the reaction MoO2Cl2* + Si* → MoO2Cl* + SiCl* on Mo(321)
functional: optB88-vdW//rev-vdW-DF2
remark: this method puts whole depositions too far uphill
reaction energy with each species adsorbed separately: 0.72 eV

amorphous Al2O3 with 7.2 OH per nm², reaction Mo(CO)6 → Mo(CO)5* + CO at a full inhibitor layer of ethanol (bound by EtOH + OH* → C2H5O* + H2O; 5.4 per nm²), 1.11 nm² cell
functional: r2SCAN+rVV10
remark: not checked against measurements; a surface atom is drawn up, over an unknown barrier; one patch of a glass that a learned potential made; the slab has a lower form
reaction energy from the separated reactants to the adsorbed products: 1.86 eV
energy of the separated products relative to the separated reactants: 1.95 eV

reaction Ru(C6H6)(tmm)* → Ru(CH2C(CH)CH2)(C6H6)* + H* on Ru(0001), tmm: trimethylenemethane
functional: RPBE//rev-vdW-DF2
remark: this method puts whole depositions too far uphill
reaction energy with each species adsorbed separately: -2.11 eV

β-Si₃N₄(0001) surface with 6.0 NH₂/nm² and 6.0 NH/nm², reaction N-SiH2I* + H → N-SiH2* + HI (ligand's removal by a hydrogen atom; following N-H* + SiH2I2 → N-SiH2I* + HI; the grafted Si is bonded to one NH of the surface), simulation box cross-sectional area: 1.50 nm2
functional: HSE06-D3(BJ)//r2SCAN+rVV10 with a CCSD(T) cluster correction
remark: not checked against measurements
energy of the separated products relative to the separated reactants: 0.35 eV
reaction energy ΔE_r before product desorption, referenced to the separated reactants: 0.02 eV
energy cost of releasing the product molecule from the surface into the gas phase: 0.34 eV

the reaction Pt(acac)* → Pt* + acac* on Si-terminated PtSi(011) (axes b < a < c), acac: acetylacetonate
functional: r2SCAN+rVV10//rev-vdW-DF2
remark: this method puts whole depositions too far uphill
reaction energy with each species adsorbed separately: 0.45 eV

elementary step CH₃OH* + F* → CH₃O* + HF* on W(110)
functional: optB88-vdW//rev-vdW-DF2
remark: not checked against measurements
reaction energy with each species adsorbed separately: 0.18 eV

reaction Rh(CH3CH(CH2)CH3)F2* → Rh(CH3CH(CH2)CH3)F* + F* on Al/Rh-terminated RhAl(110)
functional: RPBE//rev-vdW-DF2
remark: this method puts whole depositions too far uphill
reaction energy with each species adsorbed separately: 0.01 eV

dissociation of adsorbed AlClI₂ into adsorbed AlI₂ and Cl on the Al/Ir-terminated IrAl(110) surface
functional: rev-vdW-DF2
remark: this method puts whole depositions too far uphill
reaction energy with each species adsorbed separately: 0.79 eV